[ωB97M-V//ωB97X-D3(BJ)] gaseous SiH2Me2, name: dimethylsilane (remark: not checked against measurements): vertical ionization potential = 11.11 eV, ionization energy (adiabatic) = 9.98 eV
[r²SCAN+rVV10] methylated silica glass (SiCOH) with three Si atoms per methyl group (simulation cell Si30C10O55H30), one H2 molecule, most favorable site in one cell, center to nearest glass atom 2.82 Å before insertion, shortest contact after insertion 2.76 Å for H–H (remark: not checked against measurements; the glass is a bond-switching model): incorporation energy E_inc (free-gas reference, negative means bound) = -0.11 eV, vibrational zero-point contribution to the solution energy E_sol = 0.06 eV
[CCSD(T)//ωB97X-D3(BJ)] gas-phase DEA channel Ti(NH2) + e⁻ → Ti⁻ + NH2 (remark: not checked against measurements): thermodynamic threshold energy at 0 K = 3.35 eV
[r2SCAN] cubic CdTe (No. 216), 90° Shockley partial, 1/6⟨112⟩(111) slip system, line along ⟨110⟩, most stable core structure found, dipole array with a core–core distance of 21 Å (remark: the same calculation in HSE06 missed its lab check; the cell has little or no gap, so it may not be converged; bands overlap or are partly filled): highest occupied level relative to the bulk VBM, over both cores (bulk band gap 1.17 eV) = 1.05 eV, energy of the lowest empty state with respect to the top of the bulk valence band, taken over both cores, at a bulk energy gap of 1.17 eV = 1.05 eV
[rev-vdW-DF2] inward diffusion of H at the Al-terminated Al3Ti(110) surface, 1.4 H atoms/nm², from its most stable site up to 2.15 Å deep to that 2.15 to 4.3 Å deep (remark: not checked against measurements): overall activation energy (no ZPE) = 0.19 eV, ZPE correction to Ea = 0 eV, pre-exponential factor at 300 °C = 7.8e+12 s⁻¹
[PBEsol + transition-state theory with r²SCAN vibrations] the Si adatom on Rh/Si-terminated MnP-type RhSi(010), ideal cut (remark: the same calculation in r2SCAN missed its lab check on pure metals' adatoms): base-10 logarithm of the defect diffusion coefficient (cm²/s) across [100] at 300 °C = -12.5, common logarithm of the surface mass-transport product δD (cm³/s) across [100] in stoichiometric material at 100 °C = -31.1, common logarithm of the surface mass-transport product δD (cm³/s) across [100] in stoichiometric material at 300 °C = -23.6, common logarithm of the surface mass-transport product δD (cm³/s) across [100] in stoichiometric material at 400 °C = -21.5
[r²SCAN on HSE06 geometries] bixbyite In2O3 (Ia-3), vacancy of In, charge -2, spin 1/2, on the In site with 6 O at a mean 2.19 Å, about C1 symmetry, nucleus: In with 6 O at 2.09 to 2.28 Å, 4.91 Å from the atom with the most spin (remark: this charge is never the stable one; the isotropic part lacks core polarization): isotropic part of the ¹¹⁵In hyperfine interaction = -42.8 MHz, ¹¹⁵In dipolar hyperfine coupling T (A∥ = A_iso + 2T) = 0.95 MHz
[rev-vdW-DF2] chain-C6 adsorbed on Si-terminated CoSi2(111), chain-C6: a chain of bare carbon atoms (remark: the surface itself rearranges): shortest C-Si distance (adsorbate C, surface Si) = 1.85 Å, shortest C-Co distance (adsorbate C, surface Co) = 1.96 Å, largest C-C bond length inside the adsorbate = 1.49 Å
[one-shot HSE06 on r²SCAN+rVV10 orbitals and geometries] a free-standing (-111) film of 3 cation layers cut from monoclinic (P21/c) ZrO2, in-plane lattice relaxed, with areas as cut, bare (remark: not checked against measurements): surface energy σ (mean of both faces) = 1.0 J m-2, E − E(bulk monoclinic P21/c) = 457.7 meV per cation
[ωB97X-D3(BJ)] gaseous AlMe3(NH3)⁺, doublet, cation of: amminetrimethylaluminium: Hirshfeld charge of the aluminum atom = 0.57 e, least positive Hirshfeld (stockholder) charge on one coordinated methyl group = -0.11 e, most positive Hirshfeld charge of an individual coordinated methyl group = 0.25 e, Hirshfeld charge of the ammine ligand = 0.40 e, Hirshfeld spin on Al = 0.12, lowest Hirshfeld ligand spin population ρs(CH3) = 0.05
[r²SCAN+rVV10] bare Cu(111), reaction Mo(cht)(CO)3 → Mo(cht)(CO)2* + CO* (Mo(cht)(CO)3 = tricarbonyl(cycloheptatriene)molybdenum), 0.88 nm² cell: Mo–C separation at the saddle point for the bond that breaks = 2.66 Å, lower bound for the imaginary normal-mode frequency of the first-order saddle point = 156 cm-1
[optB88-vdW//rev-vdW-DF2] formation of MoNF* and F* from MoNF2* on the Mo/N-terminated β-Mo2N(001) slab (remark: this method puts whole depositions too far uphill): reaction energy with each species adsorbed separately = 0.02 eV
[rev-vdW-DF2] CH3C(CH2)CH3 adsorbed on CoAl(110) exposing both Al and Co atoms: shortest C-Co distance (adsorbate C, surface Co) = 2.07 Å, shortest C-Al distance (adsorbate C, surface Al) = 2.27 Å, shortest H-Co distance (adsorbate H, surface Co) = 1.79 Å, carbon–hydrogen bond length in the adsorbate = 1.16 Å, largest C-C bond length inside the adsorbate = 1.52 Å
[RPBE-D3//r²SCAN+rVV10] MoF6 on bare, buckled-dimer Si0.5Ge0.5(100) with p(2×2) periodicity, molecular adsorption, coverage 0.82 nm⁻² (remark: the same calculation in r2SCAN+rVV10 missed its lab check; partly dissociated, with a bond stretched by over 18%; the gap nearly closes, so it's sensitive to the cell and method; one random arrangement of the alloy): Ead (negative values indicate attraction to the surface) = -1.84 eV
[r²SCAN ΔSCF on r²SCAN+rVV10 geometries] amorphous HfO2 with a surface OH density of 6.7 nm⁻², surface Hf atom (bonded to 7 O; 2.6 Å below the adsorbate-free surface's top heavy atom) beside intact adsorbed Sn(NMe2)4, adsorbed at a surface density of 0.84 × 10¹⁴ per cm² (remark: its lab check passed, but had no case like this; one small patch, and a learned potential made the glass; at best metastable, as a reacted form is lower; a bond of the surface opens; less sure for a transition metal in a compound): XPS chemical shift of Hf 4f7/2 from the substrate component = 0.57 eV, initial-state term of ΔEB(Hf 4f7/2) relative to the substrate line = 0.43 eV, final-state relaxation term in BE(Hf 4f7/2) − BE(substrate Hf 4f7/2) = 0.14 eV
[HISS] Si vacancy near the interface of SiO2 on 4H-SiC(11-20), 5.3 Å inside the 4H-SiC as measured from interface 2, site with 4 bonds to C (remark: one site in one model; one charge is only metastable; the same calculation in HSE06 missed its lab check): (-3/-4) charge transition level above the VBM of 4H-SiC = 3.82 eV
[HSE06 on r²SCAN geometries] amorphous multicomponent oxide with In, Ga and Zn cations in a mole ratio of 2:2:1, Ga atom (bonded to 4 O; 2.84 Å from the defect) at interstitial H (charge +1; as a hydroxyl; nearest metals Ga at 2.4 Å, Zn at 2.6 Å, In at 2.7 Å, Ga at 2.8 Å and In at 2.9 Å) (remark: such values missed their lab check; a learned potential made the glass): ⁷¹Ga quadrupolar coupling constant C_Q = 23.8 MHz
[LAK on r²SCAN geometries] amorphous InGaZnO4 generated with a cooling rate of 270 K/ps, O atom (bonded to 2 In and 1 Ga at 1.83 to 2.17 Å), non-defective cell, melt-quench realization 8 (remark: such values missed their lab check; a learned potential made the glass): ¹⁷O QCC (C_Q) = 4.72 MHz
[r²SCAN+rVV10] pristine Mo(110), reaction [C6H5N]H* + MoCl5 → [C6H5N]MoCl4* + HCl at a full inhibitor layer of aniline (bound by aniline → C6H6N* + ½ H2; 2.6 per nm²), 1.54 nm² supercell: interatomic distance between the reacting hydrogen and chlorine atoms at the transition state = 1.43 Å, interatomic distance between the reacting molybdenum and nitrogen atoms at the transition state = 1.88 Å, interatomic distance between the reacting nitrogen and hydrogen atoms at the transition state = 1.53 Å, interatomic distance between the reacting molybdenum and chlorine atoms at the transition state = 3.78 Å
[r²SCAN+rVV10] rearranged OH-terminated amorphous SiO2 with 1.4 OH/nm² replaced by Cl, reaction OH(surface) + HCl(g) → Cl(surface) + H2O(g), 1.45 nm² surface cell (remark: not checked against measurements; one patch of a glass that a learned potential made): average reaction energy from zero to this coverage = 0.19 eV, ΔEr averaged over the coverage interval starting at 0.7 nm⁻² and ending at this coverage = 0.19 eV
[optB88-vdW//rev-vdW-DF2] Cp overlayer on the (10-11) face of ruthenium, surface cell area 1.59 nm² (remark: not checked against measurements): mean reaction energy per adsorbate for forming the adlayer from CH4(g) and H2(g), at 0.6 nm⁻² = 3.43 eV, mean reaction energy per adsorbate for forming the adlayer from CH4(g) and H2(g), at 1.3 nm⁻² = 3.52 eV, mean reaction energy per adsorbate for forming the adlayer from CH4(g) and H2(g), at 1.9 nm⁻² = 3.62 eV, mean reaction energy per adsorbate for forming the adlayer from CH4(g) and H2(g), at 2.5 nm⁻² = 3.68 eV, mean reaction energy per adsorbate for forming the adlayer from CH4(g) and H2(g), at 3.2 nm⁻² = 3.87 eV, mean reaction energy per adsorbate for forming the adlayer from CH4(g) and H2(g), at 3.8 nm⁻² = 4.12 eV
[optB88-vdW//rev-vdW-DF2] cyclo[C(CH2CH3)CH2CH2CH2CH2]* + * → cyclo[C(CH2CH3)CH2CH2CH2CH]* + H* over Ir(111) (remark: the same calculation in rev-vdW-DF2 missed its lab check): forward barrier Ea,fwd, referenced to the adsorbed reactant = 0.42 eV
[a collision-limit estimate on ωB97M-V//PBE0-D3(BJ)] gas-phase reaction WO2I2 → WOI2 + O (remark: not checked against measurements; unsure, as CCSD(T) disagrees): upper-limit estimate of log10(k∞ / s⁻¹) at T = 200 °C = -53.1, upper-limit estimate of log10(k∞ / s⁻¹) at T = 300 °C = -40.7, upper-limit estimate of log10(k∞ / s⁻¹) at T = 400 °C = -32.0
[LAK on r²SCAN geometries] amorphous ternary oxide containing indium and gallium in a mole ratio of 2 to 1, O atom (neighbours Ga at 1.89 Å (which has 4 O), In at 2.16 Å (5 O), In at 2.31 Å (6 O), In at 2.35 Å (6 O); 2.71 Å from the defect) at an O vacancy (charge +1; the missing O was bonded to 1 In and 2 Ga; nearest metals Ga at 2.0 Å, In at 2.1 Å, Ga at 2.6 Å, Ga at 2.9 Å and In at 3.6 Å) (remark: not checked against measurements; a learned potential made the glass; the structure isn't a minimum in HSE06; it may ionize in a larger cell; this form is never the stable one in HSE06): ¹⁷O a_iso = -50.4 MHz, oxygen-17 principal hyperfine parameter A of smallest magnitude = -44.6 MHz, ¹⁷O hyperfine principal value (intermediate in magnitude) = -44.7 MHz, largest-magnitude ¹⁷O A-tensor principal component = -61.9 MHz
[CCSD(T)//PBE0-D3(BJ)] gas-phase reaction B(OiPr)3 + NH3 → B(NH2)(OiPr)2 + iPrOH (remark: not checked against measurements): ΔH_rxn at 298 K = 43.9 kJ/mol
[rev-vdW-DF2] SiHI2 adsorbed on CoSi(100) exposing both Co and Si atoms: silicon–hydrogen bond length in the adsorbate = 1.78 Å
[RPBE on rescaled rev-vdW-DF2 geometries] Cu replacing one Ni atom in the topmost atomic layer of the Ni-terminated (100) surface of δ-Ni2Si, c > a > b cell setting (remark: the same calculation in rev-vdW-DF2 missed its lab check on pure metals; the clean slab may be magnetic): substitution energy of Cu for Ni relative to solid Cu and ferromagnetic bulk Ni = 0.15 eV
[RPBE at r²SCAN's lattice] diamond cubic Si (Fd-3m), interstitial F, charge -1, Td symmetry (remark: may depend on the cell's size and k-points): mean F–Si distance (defect F to 4 Si neighbours) = 2.339 Å
[binary-encounter-Bethe (BEB) theory on Hartree-Fock orbitals with an ωB97M-V threshold] gaseous SnCl3(OSiH3), name: trichloro(siloxo)tin (remark: not checked against measurements): σ_max (total electron-impact ionization) = 16.6 Å², energy of the electron-impact ionisation cross-section maximum = 72 eV
[r²SCAN+rVV10] Cl-terminated Ge(110), reaction SiCl2(g) + Cl* → SiCl3* (insertion in a surface bond) at a surface Ge atom, 1.36 nm² surface cell (remark: includes the strain of a crowded layer): transition-state interatomic distance of the Si–Ge bond made in the reaction = 2.77 Å, transition-state interatomic distance of the Si–Cl bond made in the reaction = 2.51 Å, R(Ge-Cl) in the transition-state geometry, bond broken = 2.24 Å, lower bound on the size of the imaginary frequency along the reaction coordinate at the TS = 53 cm-1
[RPBE ΔSCF on r²SCAN+rVV10 geometries] TiN(100) (clean surface), O atom (bonded to C, and to Ti of the surface) of intact adsorbed CF3COOH, adsorbed at a surface density of 0.86 × 10¹⁴ per cm² (remark: its lab check passed, but had no case like this; at best metastable, as a reacted form is lower): O 1s core-level binding energy (CLBE, Fermi-level reference, aligned to one measured peak) = 531.55 eV
[rev-vdW-DF2//r²SCAN+rVV10] pristine W(110), reaction Mo(PhEt)2 → C16H19Mo* + H* (by C-H scission; Mo(PhEt)2 = bis(ethylbenzene)molybdenum) at a full inhibitor layer of acetylacetone (enol) (bound by Hacac → C5H7O2* + ½ H2; 2.7 per nm²), 1.48 nm² supercell (remark: not checked against measurements; an unconfirmed saddle): transition-state energy referenced to the reactants at infinite separation = 1.26 eV, ΔE‡ (from the adsorbed state) = 1.91 eV, TS energy on the inhibited surface relative to that on the uninhibited surface, each at its best site = 4.51 eV